Relaxed structures from a DFT study of these cases:
- an O vacancy with added 2 F near the interface of orthorhombic HfO2(100) on amorphous SiO2
- an O vacancy near the interface of orthorhombic HfO2(100) on amorphous SiO2

They can include metastable forms and reference structures, such as a clean host or a free molecule. Learned potentials proposed many of the starting structures, and made any amorphous part.

A periodic cell (F2Hf50O173Si37, charge +1, net moment 1 μB), relaxed in r2SCAN:
262
Lattice="11.2608 0 0 0.0512 11.2991 0 0 0 25.829" pbc="T T T"
O 9.63 7.984 0.001
O 11.158 10.233 0.035
O 6.702 1.069 0.124
O 2.855 6.017 0.198
O 4.919 7.642 0.219
O 9.268 1.887 0.279
O 0.311 6.756 0.34
O 7.222 8.839 0.263
O 4.859 4.138 0.408
O 2.448 10.918 0.392
Hf 2.41 1.84 0.93
Hf 9.066 4.103 0.923
Hf 1.071 4.94 0.921
Hf 3.537 9.284 1.073
Hf 11.241 8.579 1.179
Hf 6.802 10.685 1.241
Hf 5.881 2.78 1.328
Hf 4.618 5.865 1.28
Hf 10.425 0.61 1.424
Hf 8.191 7.383 1.395
O 8.753 10.693 1.746
O 4.227 1.589 1.78
O 10.857 3.671 1.822
O 6.552 6.186 1.866
O 1.838 8.425 1.894
O 0.95 1.086 2.446
O 7.671 3.315 2.395
O 2.02 3.397 2.414
O 5.321 10.054 2.399
O 9.889 7.899 2.549
O 8.86 5.581 2.559
O 4.146 7.888 2.642
O 6.474 1.007 2.712
O 3.242 5.571 2.676
O 10.991 10.19 2.683
O 0.727 6.093 2.946
O 5.296 3.976 3.023
O 7.479 8.622 3.001
O 3.02 10.668 3.038
O 9.765 1.61 3.111
Hf 4.598 0.51 3.589
Hf 0.267 2.831 3.588
Hf 7.033 5.09 3.616
Hf 2.408 7.296 3.594
Hf 9.235 9.655 3.704
Hf 5.625 8.562 3.948
Hf 7.922 1.803 3.996
Hf 3.42 4.05 3.992
Hf 10.267 6.273 3.99
Hf 1.261 10.83 3.974
O 3.481 1.952 4.458
O 10.291 4.207 4.499
O 5.797 6.495 4.464
O 1.238 8.737 4.506
O 8.07 11.049 4.539
O 0.501 1.28 5.013
O 7.271 3.548 5.03
O 9.524 8.071 5.037
O 5.04 10.32 5.029
O 2.734 5.803 5.106
O 1.661 3.534 5.186
O 8.426 5.803 5.185
O 3.916 8.057 5.239
O 6.146 1.29 5.293
O 10.674 10.325 5.288
O 4.649 4.244 5.708
O 0.16 6.503 5.721
O 6.907 8.792 5.69
O 2.44 11.034 5.731
O 9.121 2.007 5.759
Hf 9.07 4.064 6.245
Hf 4.557 6.325 6.229
Hf 2.286 1.792 6.25
Hf 0.075 8.582 6.259
Hf 6.819 10.851 6.26
Hf 10.315 0.618 6.607
Hf 5.825 2.865 6.619
Hf 1.366 5.104 6.614
Hf 8.088 7.401 6.555
Hf 3.628 9.645 6.602
O 10.892 3.976 7.147
O 6.39 6.211 7.089
O 1.908 8.513 7.138
O 4.112 1.715 7.18
O 8.629 10.766 7.184
O 0.823 1.126 7.576
O 9.857 7.915 7.616
O 7.594 3.431 7.673
O 3.156 5.632 7.665
O 5.393 10.204 7.676
O 8.731 5.652 7.794
O 4.271 7.939 7.828
O 6.501 1.144 7.93
O 2.003 3.367 7.857
O 10.973 10.171 7.906
O 0.779 6.23 8.328
O 7.502 8.525 8.33
O 9.725 1.746 8.411
O 5.242 3.938 8.405
O 3.059 10.772 8.389
Hf 2.534 7.359 8.831
Hf 4.704 0.657 8.938
Hf 0.196 2.862 8.89
Hf 6.897 5.219 8.863
Hf 9.168 9.693 8.874
Hf 10.174 6.319 9.101
Hf 1.229 10.793 9.197
Hf 7.876 1.965 9.259
Hf 3.416 4.027 9.303
Hf 5.66 8.684 9.259
O 5.65 6.597 9.654
O 1.264 8.694 9.669
O 10.213 4.299 9.775
O 3.521 1.975 9.961
O 8.314 11.265 9.959
O 0.626 1.227 10.077
O 2.734 5.803 10.237
O 9.631 8.084 10.18
O 5.061 10.434 10.321
O 7.279 3.732 10.354
O 8.359 6.003 10.364
O 6.163 1.46 10.534
O 1.548 3.524 10.474
O 3.845 8.197 10.544
O 10.73 10.272 10.573
O 6.998 8.95 10.872
O 4.641 4.312 11.037
O 0.047 6.431 11.002
O 9.078 2.236 11.106
O 2.245 10.817 11.124
Hf 0.128 8.435 11.278
Hf 4.45 6.409 11.419
Hf 2.157 1.63 11.525
Hf 8.98 4.351 11.459
Hf 6.731 10.959 11.591
Hf 9.828 0.464 11.682
Hf 8.208 7.614 11.806
Hf 1.286 5.065 11.895
Hf 5.92 3.075 12.055
O 6.386 6.427 12.116
Hf 3.546 9.687 12.243
F 1.863 8.292 12.305
O 0.351 1.413 12.525
O 10.776 3.944 12.492
O 8.439 10.794 12.508
O 3.591 0.84 12.832
O 2.996 5.889 12.785
O 9.933 8.454 12.79
O 6.208 1.275 13.043
O 2.135 3.282 12.958
O 8.82 5.913 12.969
O 7.451 3.942 13.119
O 4.625 7.799 13.121
O 5.325 10.353 13.112
O 9.343 1.945 13.364
Si 10.889 2.591 13.368
Si 6.103 7.283 13.538
O 7.317 8.306 13.503
F 10.74 10.712 13.514
O 4.654 3.352 13.583
Si 4.921 0.553 13.747
O 0.796 5.849 13.74
Si 7.83 5.231 14.108
Si 10.261 9.287 14.137
O 2.755 9.825 14.078
Si 3.177 3.45 14.229
Si 2.277 6.08 14.299
O 6.495 6.077 14.589
O 0.382 8.738 14.701
O 0.085 2.666 14.879
O 2.909 4.815 15.068
O 2.569 7.406 15.145
Si 1.956 8.905 15.123
O 9.143 9.5 15.243
O 2.893 2.294 15.344
O 4.871 0.731 15.359
O 8.703 4.991 15.442
O 0.444 0.252 16.022
Si 11.158 1.754 16.202
Si 4.124 1.87 16.299
O 9.562 1.632 16.49
O 5.033 3.214 16.509
O 9.613 7.284 16.474
O 1.882 9.474 16.645
Si 9.428 5.699 16.726
Si 9.255 8.844 16.738
O 10.796 4.893 17.032
O 7.494 3.077 17.227
Si 0.67 10.409 17.174
O 0.633 2.556 17.391
O 10.53 9.59 17.421
O 7.841 9.038 17.521
Si 6.046 3.586 17.715
O 3.686 1.405 17.797
Si 8.683 2.14 17.752
Si 11.066 3.729 18.144
O 8.64 5.551 18.111
O 6.118 5.148 18.168
O 8.033 0.885 18.529
O 1.037 11.182 18.542
O 9.695 3.02 18.678
O 5.591 2.71 18.996
Si 7.362 5.771 19.043
Si 7.087 8.852 18.973
O 5.464 8.978 19.173
Si 4.26 1.835 19.275
O 0.648 4.274 19.373
O 7.349 7.331 19.415
O 1.213 6.863 19.685
Si 8.421 0.108 19.892
O 7.757 9.959 19.946
O 10.053 11.266 19.921
Si 0.334 10.897 19.973
O 4.693 0.51 20.071
O 0.468 9.317 20.174
O 3.308 2.662 20.318
O 3.038 8.696 20.334
O 7.513 4.986 20.44
Si 1.149 5.398 20.38
Si 1.518 8.187 20.576
Si 4.641 8.735 20.573
O 2.635 5.093 20.901
O 0.948 0.461 21.142
O 8.011 1.006 21.149
O 5.095 4.353 21.148
O 5.119 7.386 21.332
Si 3.584 3.894 21.374
Si 4.676 0.153 21.656
Si 6.579 4.597 21.699
O 0.183 5.464 21.682
O 5.009 9.875 21.664
O 1.139 7.863 22.12
O 3.263 0.463 22.317
O 7.179 3.252 22.334
Si 7.246 1.653 22.384
Si 1.693 0.671 22.54
O 5.775 1.001 22.479
O 6.475 5.762 22.824
Si 0.458 6.568 22.838
Si 5.426 6.996 22.876
O 3.406 3.649 22.977
O 1.399 2.145 23.141
O 8.097 1.348 23.739
O 4.057 6.656 23.654
O 10.348 6.764 23.662
O 6.135 8.209 23.714
O 1.259 10.881 23.651
O 1.588 6.141 23.899
Si 2.54 2.849 24.094
Si 2.797 6.931 24.66
O 3.336 1.738 24.94
O 2.617 8.463 25.15
Si 7.906 1.898 25.223
Si 10.127 6.431 25.245
Si 5.85 8.673 25.216
Si 1.15 11.067 25.232
O 1.892 3.576 25.457
O 10.623 4.773 25.481
O 7.417 3.402 25.58
O 5.179 10.097 25.608
O 0.593 1.238 25.751
O 8.585 5.885 25.794

A periodic cell (F2Hf50O173Si37, charge -1, net moment 1 μB), relaxed in r2SCAN:
262
Lattice="11.2608 0 0 0.0512 11.2991 0 0 0 25.829" pbc="T T T"
O 11.147 10.238 0
O 6.681 1.087 0.102
O 2.835 6.034 0.196
O 4.899 7.656 0.219
O 7.206 8.858 0.247
O 9.255 1.915 0.28
O 0.3 6.774 0.322
O 4.842 4.166 0.377
O 2.429 10.939 0.388
Hf 2.382 1.859 0.933
Hf 9.048 4.126 0.923
Hf 1.055 4.965 0.94
Hf 3.523 9.322 1.111
Hf 11.233 8.597 1.166
Hf 6.788 10.708 1.232
Hf 5.854 2.808 1.312
Hf 4.601 5.878 1.289
Hf 10.411 0.625 1.412
Hf 8.176 7.401 1.386
O 8.741 10.713 1.707
O 4.205 1.612 1.754
O 10.837 3.688 1.811
O 6.541 6.199 1.843
O 1.825 8.433 1.883
O 0.937 1.101 2.427
O 7.65 3.331 2.374
O 1.992 3.415 2.398
O 5.307 10.064 2.382
O 8.843 5.598 2.543
O 9.879 7.913 2.53
O 4.127 7.896 2.637
O 10.978 10.204 2.642
O 6.447 1.033 2.67
O 3.208 5.581 2.666
O 0.704 6.101 2.924
O 5.271 4.011 2.985
O 7.465 8.635 2.97
O 3.007 10.672 2.993
O 9.751 1.624 3.086
Hf 4.59 0.533 3.583
Hf 0.247 2.85 3.589
Hf 7.017 5.111 3.614
Hf 2.396 7.306 3.608
Hf 9.225 9.671 3.69
Hf 5.619 8.569 3.947
Hf 7.9 1.82 3.975
Hf 3.396 4.069 4.001
Hf 10.25 6.287 3.993
Hf 1.247 10.841 3.956
O 3.444 1.968 4.413
O 5.783 6.506 4.44
O 10.277 4.219 4.481
O 1.224 8.754 4.482
O 8.025 11.063 4.463
O 0.482 1.296 4.994
O 7.248 3.564 5.005
O 9.505 8.087 5.016
O 5.014 10.327 4.99
O 2.698 5.815 5.1
O 6.108 1.309 5.225
O 1.642 3.547 5.187
O 8.417 5.809 5.169
O 3.903 8.053 5.22
O 10.657 10.348 5.211
O 9.095 2.017 5.719
O 4.628 4.263 5.673
O 0.135 6.509 5.705
O 6.895 8.801 5.653
O 2.427 11.053 5.68
Hf 4.533 6.327 6.247
Hf 6.796 10.88 6.231
Hf 2.272 1.808 6.25
Hf 9.049 4.073 6.254
Hf 11.296 8.61 6.25
Hf 10.309 0.637 6.571
Hf 5.827 2.884 6.61
Hf 1.325 5.12 6.642
Hf 8.064 7.407 6.558
Hf 3.604 9.65 6.581
O 4.092 1.744 7.12
O 10.864 3.953 7.144
O 6.376 6.207 7.061
O 1.878 8.512 7.106
O 8.64 10.759 7.051
O 0.82 1.141 7.572
O 7.604 3.422 7.648
O 9.838 7.924 7.602
O 5.377 10.203 7.601
O 3.117 5.653 7.651
O 6.466 1.186 7.831
O 8.723 5.659 7.794
O 4.224 7.942 7.814
O 10.992 10.182 7.775
O 1.952 3.395 7.884
O 5.223 3.966 8.343
O 0.728 6.256 8.331
O 7.471 8.487 8.286
O 3.031 10.801 8.289
O 9.727 1.704 8.382
Hf 2.469 7.403 8.84
Hf 9.129 9.734 8.811
Hf 4.717 0.65 8.888
Hf 0.155 2.873 8.94
Hf 6.922 5.195 8.874
Hf 1.203 10.841 9.116
Hf 10.116 6.334 9.176
Hf 5.666 8.651 9.225
Hf 7.892 1.885 9.286
Hf 3.423 4.045 9.287
O 5.635 6.559 9.637
O 7.906 11.127 9.623
O 1.241 8.808 9.664
O 3.511 2.001 9.839
O 10.261 4.312 9.809
O 0.619 1.221 10.125
O 2.694 5.817 10.201
O 9.541 8.134 10.18
O 5.046 10.396 10.192
O 7.245 3.683 10.271
O 10.517 10.398 10.29
O 8.337 5.961 10.411
O 6.091 1.467 10.501
O 3.817 8.154 10.502
O 1.602 3.53 10.568
O 6.864 8.845 10.892
O 4.634 4.304 11.002
O 11.282 6.587 10.981
O 2.514 10.93 10.967
O 9.113 2.083 11.123
Hf 11.266 8.645 11.283
Hf 2.256 1.605 11.443
Hf 4.453 6.361 11.392
Hf 6.675 10.949 11.48
Hf 8.894 4.209 11.58
Hf 1.198 5.226 11.785
Hf 8.205 7.624 11.845
Hf 10.094 0.428 11.87
Hf 6.033 3.125 12.058
Hf 3.502 9.564 12.15
O 8.434 10.806 12.13
O 6.345 6.331 12.173
F 1.837 8.198 12.195
F 0.545 10.305 12.303
O 10.812 3.955 12.497
O 0.506 1.547 12.641
O 2.938 5.903 12.737
O 9.832 8.654 12.799
O 3.584 1.214 12.899
O 6.224 1.312 13.033
O 8.798 5.978 13.036
O 5.16 10.463 12.991
O 4.59 7.785 13.097
O 1.975 3.443 13.224
Si 0.393 2.936 13.419
O 7.527 3.931 13.369
Si 6.067 7.268 13.541
O 7.216 8.355 13.465
O 4.67 3.59 13.595
Si 4.882 0.653 13.69
O 0.74 5.894 13.697
O 10.131 11.22 13.835
O 2.713 9.903 13.957
Si 10.087 9.652 14.134
Si 7.864 5.307 14.217
Si 2.215 6.194 14.233
Si 3.263 3.653 14.326
O 6.507 6.154 14.669
O 0.247 9.057 14.673
O 11.139 2.787 14.897
O 2.408 7.555 15.033
Si 1.83 9.068 15.01
O 2.922 5.03 15.111
O 4.843 0.806 15.322
O 8.98 9.374 15.283
O 2.933 2.492 15.424
O 8.731 5.153 15.574
O 0.54 0.376 15.996
Si 11.108 1.803 16.169
Si 4.165 1.941 16.303
O 5.101 3.265 16.548
O 9.547 1.597 16.55
O 1.879 9.566 16.575
O 9.763 7.352 16.721
Si 9.274 8.892 16.778
Si 9.491 5.779 16.858
O 10.838 4.934 17.137
Si 0.688 10.51 17.121
O 7.544 3.122 17.294
O 0.616 2.583 17.365
O 10.511 9.768 17.382
O 7.878 9.051 17.627
O 3.736 1.449 17.8
Si 8.701 2.142 17.806
Si 6.096 3.631 17.766
Si 11.087 3.72 18.186
O 6.166 5.187 18.243
O 8.701 5.576 18.245
O 1.056 11.238 18.526
O 8.016 0.899 18.578
O 9.725 3.002 18.736
O 5.624 2.746 19.037
Si 7.11 8.864 19.049
Si 7.404 5.798 19.137
O 5.477 8.973 19.203
Si 4.29 1.866 19.284
O 0.692 4.208 19.431
O 7.372 7.353 19.534
O 1.19 6.833 19.672
Si 8.428 0.123 19.931
Si 0.347 10.904 19.935
O 10.059 11.258 19.939
O 7.734 9.992 20.038
O 4.711 0.532 20.077
O 0.48 9.316 20.092
O 3.327 2.688 20.323
O 3.03 8.654 20.314
Si 1.152 5.382 20.396
O 7.535 4.994 20.527
Si 1.497 8.174 20.537
Si 4.625 8.719 20.58
O 2.648 5.121 20.92
O 0.967 0.436 21.128
O 8.056 1.058 21.175
O 5.098 4.378 21.18
Si 3.588 3.913 21.39
O 5.112 7.381 21.351
Si 4.674 0.159 21.656
O 0.182 5.46 21.693
O 4.951 9.873 21.67
Si 6.573 4.607 21.76
O 1.086 7.884 22.081
O 3.271 0.513 22.313
Si 7.255 1.653 22.41
O 7.141 3.251 22.397
Si 1.694 0.688 22.529
O 5.802 0.962 22.484
Si 0.44 6.589 22.831
O 6.46 5.775 22.878
Si 5.408 7.01 22.901
O 3.393 3.663 22.986
O 1.382 2.164 23.116
O 10.327 6.777 23.649
O 1.269 10.896 23.638
O 4.037 6.672 23.664
O 6.11 8.238 23.716
O 8.114 1.346 23.754
O 1.579 6.186 23.883
Si 2.512 2.864 24.096
Si 2.779 6.962 24.674
O 3.304 1.745 24.928
O 2.6 8.495 25.147
Si 7.896 1.916 25.229
Si 10.112 6.446 25.238
Si 5.823 8.693 25.224
Si 1.141 11.08 25.221
O 1.867 3.595 25.451
O 10.609 4.792 25.474
O 7.403 3.422 25.561
O 5.155 10.119 25.605
O 0.571 1.25 25.728
O 8.569 5.902 25.775
O 9.616 7.999 25.814

A periodic cell (F2Hf50O173Si37, charge -1, net moment 1 μB), relaxed in r2SCAN:
262
Lattice="11.2608 0 0 0.0512 11.2991 0 0 0 25.829" pbc="T T T"
O 9.634 7.976 0.006
O 11.15 10.224 0.031
O 6.698 1.077 0.12
O 2.864 6.016 0.151
O 4.917 7.643 0.222
O 9.266 1.897 0.276
O 0.335 6.768 0.321
O 7.224 8.845 0.271
O 4.859 4.153 0.396
O 2.438 10.924 0.381
Hf 2.393 1.845 0.94
Hf 9.064 4.116 0.953
Hf 1.089 4.961 0.965
Hf 3.535 9.312 1.114
Hf 11.242 8.579 1.191
Hf 5.869 2.796 1.334
Hf 4.605 5.872 1.292
Hf 6.796 10.696 1.252
Hf 10.414 0.617 1.438
Hf 8.186 7.383 1.411
O 8.748 10.705 1.736
O 4.219 1.597 1.761
O 10.856 3.685 1.833
O 6.54 6.197 1.875
O 1.842 8.418 1.893
O 0.945 1.091 2.443
O 7.658 3.319 2.401
O 2.009 3.393 2.407
O 5.307 10.043 2.385
O 3.181 5.563 2.639
O 8.843 5.588 2.574
O 9.884 7.901 2.554
O 6.454 1.016 2.701
O 4.137 7.871 2.656
O 10.988 10.193 2.668
O 0.704 6.102 2.944
O 5.281 4.011 3.002
O 7.469 8.627 2.994
O 3.01 10.664 2.992
O 9.756 1.62 3.106
Hf 4.587 0.515 3.595
Hf 0.262 2.846 3.613
Hf 7.018 5.104 3.649
Hf 2.403 7.294 3.626
Hf 9.229 9.659 3.71
Hf 7.907 1.811 4.009
Hf 3.419 4.056 4.005
Hf 10.255 6.277 4.029
Hf 5.623 8.548 3.97
Hf 1.259 10.842 3.976
O 3.469 1.97 4.419
O 10.282 4.213 4.507
O 5.781 6.494 4.489
O 1.238 8.748 4.509
O 8.047 11.052 4.504
O 0.49 1.288 5.006
O 7.261 3.557 5.035
O 9.496 8.082 5.047
O 5.04 10.317 4.99
O 2.749 5.787 5.097
O 1.661 3.542 5.184
O 8.419 5.803 5.21
O 10.661 10.342 5.239
O 6.131 1.302 5.269
O 3.886 8.062 5.253
O 4.652 4.239 5.705
O 0.152 6.516 5.723
O 6.896 8.777 5.684
O 2.481 11.073 5.669
O 9.097 2.007 5.757
Hf 2.287 1.81 6.264
Hf 9.069 4.062 6.29
Hf 4.491 6.323 6.292
Hf 11.295 8.608 6.252
Hf 6.796 10.862 6.255
Hf 10.307 0.624 6.608
Hf 5.829 2.873 6.643
Hf 8.043 7.383 6.598
Hf 3.628 9.67 6.606
Hf 1.379 5.123 6.666
O 4.126 1.729 7.122
O 6.348 6.193 7.128
O 8.612 10.75 7.13
O 10.872 3.931 7.169
O 1.822 8.773 7.21
O 0.83 1.088 7.555
O 9.842 7.899 7.637
O 5.395 10.174 7.607
O 7.615 3.419 7.704
O 3.236 5.465 7.77
O 8.7 5.649 7.833
O 10.932 10.165 7.804
O 6.523 1.142 7.899
O 1.967 3.329 7.892
O 4.195 7.93 7.862
O 3.111 10.832 8.331
O 9.741 1.697 8.429
O 0.7 6.133 8.382
O 7.463 8.49 8.351
O 5.263 3.854 8.461
Hf 2.386 7.289 8.701
Hf 9.142 9.688 8.828
Hf 4.745 0.67 8.917
Hf 0.201 2.834 8.937
Hf 6.864 5.185 8.917
Hf 1.274 10.698 9.076
Hf 10.108 6.342 9.183
Hf 7.886 1.945 9.313
Hf 5.629 8.651 9.314
Hf 3.395 4.012 9.365
O 5.615 6.554 9.72
O 1.229 8.66 9.712
O 10.225 4.288 9.817
O 3.486 1.931 9.901
O 8.214 11.211 9.891
O 0.695 1.148 10.07
O 9.538 8.128 10.234
O 5.237 10.461 10.161
O 2.704 5.867 10.289
O 10.654 10.316 10.288
O 7.251 3.698 10.409
O 8.346 5.946 10.411
O 6.167 1.455 10.55
O 1.571 3.533 10.559
O 3.967 8.266 10.784
O 11.252 6.54 11.021
O 6.973 8.904 10.958
O 2.379 10.716 10.988
O 9.086 2.16 11.14
O 4.584 4.293 11.076
Hf 11.263 8.641 11.335
Hf 2.263 1.391 11.517
Hf 8.971 4.234 11.504
Hf 4.406 6.415 11.502
Hf 6.809 10.943 11.547
Hf 10.014 0.414 11.604
Hf 1.221 5.225 11.798
Hf 8.17 7.53 11.866
Hf 5.804 3.011 12.101
O 6.335 6.364 12.199
F 1.731 8.219 12.371
O 0.304 1.459 12.546
O 4.179 1.599 12.498
O 10.823 3.937 12.457
Hf 3.391 9.54 12.497
O 8.567 10.857 12.462
O 2.914 5.873 12.883
O 9.867 8.143 12.878
O 11.061 10.23 12.857
O 8.767 5.78 12.986
O 5.13 10.499 12.971
O 6.496 1.226 13.132
F 2.485 0.184 13.221
O 1.974 3.228 13.176
O 7.448 3.789 13.202
Si 0.347 2.846 13.335
O 4.592 7.718 13.311
Si 5.041 0.708 13.627
Si 6.085 7.2 13.637
O 7.269 8.253 13.581
O 4.668 3.661 13.729
O 0.687 5.79 13.739
Si 10.33 9.269 13.972
Si 7.808 5.109 14.138
Si 3.205 3.505 14.34
Si 2.127 6.022 14.383
O 2.854 9.466 14.401
O 6.51 5.985 14.666
O 11.111 2.682 14.815
O 0.292 8.71 14.856
O 9.185 9.632 15.067
O 2.731 4.773 15.2
O 4.878 0.77 15.253
O 2.905 2.275 15.369
O 2.304 7.207 15.445
Si 1.831 8.749 15.367
O 8.717 4.935 15.47
O 0.414 0.276 15.957
Si 11.106 1.774 16.14
Si 4.153 1.829 16.283
O 9.451 7.358 16.396
O 9.539 1.61 16.514
O 5.043 3.18 16.523
Si 9.135 8.95 16.552
Si 9.403 5.767 16.686
O 1.703 9.442 16.846
O 10.821 5.048 17.024
Si 0.494 10.468 17.166
O 0.621 2.652 17.258
O 7.499 3.063 17.269
O 7.694 9.142 17.335
O 10.324 9.702 17.385
Si 6.048 3.574 17.721
O 3.735 1.352 17.792
Si 8.724 2.171 17.782
Si 11.101 3.821 18.062
O 6.101 5.142 18.142
O 8.641 5.561 18.087
O 0.698 0.071 18.494
O 8.141 0.917 18.598
O 9.75 3.096 18.639
Si 7.024 8.902 18.819
O 5.593 2.712 19.012
Si 7.345 5.806 18.98
O 5.414 9.028 19.133
O 7.3 7.381 19.239
Si 4.267 1.829 19.277
O 0.708 4.314 19.306
O 1.287 6.889 19.665
O 7.731 9.94 19.835
Si 8.4 0.074 19.943
O 0.58 9.365 20.006
Si 0.291 10.936 19.98
O 4.691 0.522 20.1
O 10.001 11.169 20.216
O 3.308 2.666 20.31
Si 1.175 5.423 20.348
O 7.486 5.089 20.417
O 3.08 8.714 20.43
Si 1.543 8.223 20.55
Si 4.689 8.775 20.585
O 2.642 5.095 20.906
O 0.997 0.473 21.113
O 5.093 4.361 21.146
O 7.864 0.936 21.172
O 5.207 7.427 21.32
Si 3.585 3.893 21.378
O 0.184 5.507 21.632
Si 4.679 0.178 21.689
Si 6.58 4.636 21.674
O 5.095 9.914 21.671
O 1.021 7.942 22.063
O 3.251 0.409 22.342
O 7.216 3.285 22.261
Si 7.201 1.688 22.4
Si 1.688 0.671 22.544
O 5.702 1.102 22.532
O 6.477 5.769 22.828
Si 0.433 6.611 22.803
Si 5.45 7.025 22.876
O 3.405 3.65 22.977
O 1.403 2.154 23.124
O 4.06 6.704 23.615
O 1.217 10.893 23.645
O 8.075 1.395 23.736
O 10.335 6.748 23.657
O 6.158 8.222 23.731
O 1.603 6.215 23.826
Si 2.531 2.858 24.104
Si 2.802 6.965 24.643
O 3.321 1.738 24.934
O 2.627 8.49 25.142
Si 7.9 1.918 25.236
Si 5.848 8.68 25.235
Si 1.134 11.068 25.235
Si 10.136 6.428 25.254
O 1.882 3.587 25.458
O 10.631 4.782 25.502
O 7.412 3.419 25.588
O 5.178 10.106 25.608
O 0.578 1.24 25.746
O 8.587 5.885 25.801
